Computed values

compound, space group, case, method, remark, result
Nb3Mo3PtAl intermetallic, R3, "neutral Pt vacancy defect, 32-atom cell", r2SCAN, -, mean outward shift of the defect site's first shell of neighbours -0.032 Å; largest shift of a host atom 0.211 Å
InTeS2, R-3m, -, optB86b-vdW, -, density of states within about 0.2 eV of the Fermi level 0.336 states/eV per atom; mean Fermi velocity 5.536 10⁵ m/s
ZnCd5S5Se, P2, -, PET-OMAD-S (machine-learned potential), -, formation energy -0.65 eV/atom
strontium cadmium antimonide (Sr2CdSb2), Cmc21, -, r²SCAN+SOC, doubtful: it includes the strain energy of another functional's geometry, formation energy -1.04 eV/atom
zeta-Cu10Sn3, P63/m, "Sn-site Sb, 1 in 6", r2SCAN, -, density of states within about 0.4 eV of the Fermi level 0.225 states/eV per atom
fluorite-type PtSn2, -, "Sn-site Au, 1 in 16", PET-OMat-S (machine-learned potential), -, substitution energy 0.14 eV
radium tin fluoride (RaSnF6), R-3, "(11-20) facet, 3.8 Å film", PBEsol, -, mean distance to the nearest neighbour 2.068 Å; distance between the film's outermost nuclei 2.664 Å; shortest distance between two atoms 1.977 Å
LaAsP, P21/c, "(001) surface, 10.1 Å film", HSEsol+SOC, doubtful: it includes the strain energy of another functional's geometry, surface energy 1.11 J/m2
montebrasite (LiHAlPO5), -, "Al-site Pb (site 1 of 2), 1 in 4", LDA, -, net spin moment of the cell 0.950 μB; largest spin moment on one atom 0.238 μB
RuCo3 intermetallic, P-3m1, "(10-10) facet, 4.4 Å film", r2SCAN, -, work function 4.83 eV
SrCaCr2O8, I-4m2, "(100) surface, 7.4 Å film", HSEsol, -, calculated smallest direct gap 4.242 eV
Sr2Au3Zn4Al intermetallic, C222, "Au-site Ga (5-fold site), 1 in 9", PBEsol, -, lattice constant a 6.011 Å; lattice constant b 6.015 Å; lattice constant c 11.21 Å; mean distance from the doped site to its 5 nearest neighbours 2.556 Å; change in volume per atom -0.407 %
ZrTiSe2Te2, -, "Te-site Br (site 4 of 4) in a sheet, 1 in 12", r2SCAN, -, work function 4.99 eV
Au2Cu2Sn intermetallic, P4/mbm, -, r²SCAN+SOC, -, density of states within about 0.4 eV of the Fermi level 0.260 states/eV per atom
LaCuIn2 intermetallic, -, "thin film exposing the (001) face, about 11 Å thick (on the ordered crystal's own axes), with Al for the outermost In", HSE06, -, work function 4.01 eV
rock-salt hafnium nitride, Fm-3m, "Hf-site Zr, 1 in 27", HISS, -, density of states within about 0.4 eV of the Fermi level 0.237 states/eV per atom